Calculated properties

wz-Al₀.₇₅Sc₀.₂₅N with a cation-site Ga concentration of 25%, stress-free, one quasi-random Al24Sc12Ga12N48 cell, single domain by DFT-PBEsol (remark: the same calculation in r2SCAN+rVV10 missed its lab check) => piezo coefficient d33 13.3 pm/V, piezo coefficient d31 -5.2 pm/V, piezo coefficient d15 -3.3 pm/V, piezoelectric strain coefficient d33,f of a laterally clamped film, along c 8.06 pm/V
one Au atom on free-standing pristine monolayer 1H-WSe2, at 2% biaxial tension, where it lands, in a periodic sheet of 81 atoms by r2SCAN+rVV10 => highest occupied molecular orbital (HOMO) energy with respect to the vacuum on the atom's side of the sheet -5.05 eV, lowest unoccupied level relative to vacuum on the atom side -4.49 eV
cubic Al₃Sc (scandium trialuminide) in Pm3̄m, no. 221, fluorine interstitial migration by r2SCAN+rVV10 on rescaled r2SCAN geometries (remark: not checked against measurements) => migration barrier for 3D diffusion without ZPE correction 0.60 eV, activation energy for three-dimensional migration including r2SCAN zero-point energy 0.59 eV
tetragonal Y₂MgGe₂ in P4/mbm, no. 127, r2SCAN structure by r2SCAN + Boltzmann transport with a constant relaxation time (remark: this method missed its lab check on Hall coefficients for a constant mean free path) => low-field Hall coefficient R0 for H ∥ a at T = 295 K -1.98 ×10⁻¹⁰ m³/C, normal Hall coefficient at 295 K in a weak magnetic field parallel to c (negative for n-type conduction) 19.0 ×10⁻¹⁰ m³/C, orientationally averaged weak-field ordinary Hall coefficient at 295 K 5.03 ×10⁻¹⁰ m³/C
Co + Tc system (two neutral atoms in free space), lowest electronic state found, head-on collision, by centre-of-mass energy by scalar-relativistic ωB97M-V (remark: not checked against measurements) => distance of closest approach at 1 eV 1.781 Å, distance of closest approach at 3 eV 1.640 Å, distance of closest approach at 10 eV 1.423 Å, distance of closest approach at 30 eV 1.230 Å, distance of closest approach at 100 eV 1.006 Å, distance of closest approach at 300 eV 0.800 Å
surface reaction NH₃_ads → NH₂_ads + H_ads on Rh(111) with 3.0 × 10¹⁴ cm⁻² of preadsorbed CH₂CHCH₂, 1.01 nm² cell by optB88-vdW//rev-vdW-DF2 (remark: the same calculation in rev-vdW-DF2 missed its lab check on clean surfaces' barriers) => reaction barrier measured from the adsorbed reactant 1.26 eV, reverse reaction barrier with respect to separately adsorbed products 1.19 eV, apparent activation barrier, referenced to the gas-phase reactant 0.48 eV, change in apparent activation energy relative to the clean surface, both measured from the gas phase 0.19 eV
P replacing In near the interface of HfO₂ on In-terminated InP(001), 3.6 Å into the InP from interface 1, the upper cation-terminated (001) face of InP against HfO2, at a site bonded to 4 P by DFT-HSE06 (remark: one site in one model; shallow levels aren't counted; includes a wider rearrangement of the stack; its depth differs with its charge) => lowest-energy charge state with the Fermi level at the InP valence band edge 2 e, thermodynamically stable charge state at EF = E_CBM in InP 0.00 e
gaseous Zr(nPr)(OMe)3 by PBE0-D3(BJ) => Zr-C internuclear separation (center-ligand) 2.242 Å, Zr-O internuclear separation (center-ligand) 1.922 Å, IAO partial charge of the central Zr atom 1.55 e, net Bader charge on the Zr center 2.51 e